Simulation summary

PET-MAD-S 1.6+D3(BJ) (machine-learned potential) run on LiGaTe2 [P-4m2] finished: bulk modulus = 32 GPa
r2SCAN meta-GGA run on Sr2AuSb [Fm-3m] finished: bulk modulus = 41 GPa
DFT (PBEsol) run on TiTa3 [P4/mmm] finished: bulk modulus = 184 GPa
PET-OMat-S (machine-learned potential) run on LuHf2Ir3Co3In3 [Imm2] (remark: not the ground state) finished: bulk modulus = 156 GPa
DFT (PBEsol) run on Ta2WN3 [Cm] finished: bulk modulus = 377 GPa
MACE-MPA-0+D3(BJ) (machine-learned potential) run on La2AlInO6 [P21/c] finished: bulk modulus = 172 GPa
DFT (PBEsol) run on NiPd5Ag2 [P2/m] finished: bulk modulus = 179 GPa
PET-MAD-S 1.6 (machine-learned potential) run on L12 Cu3Ag finished: bulk modulus = 122 GPa
DFT (PBEsol) run on CuZn2AlS4 [I-4] finished: bulk modulus = 85 GPa
SevenNet-l3i5+D3(BJ) (machine-learned potential) run on LiRuF6 [P312] finished: bulk modulus = 32 GPa
PET-MAD-S 1.6 (machine-learned potential) run on Cu5Sb [C2/m] finished: bulk modulus = 113 GPa
PET-OMAD-S (machine-learned potential) run on sphalerite zinc monoselenide finished: bulk modulus = 62 GPa; vs experimental value: bulk modulus 60 GPa (zincblende)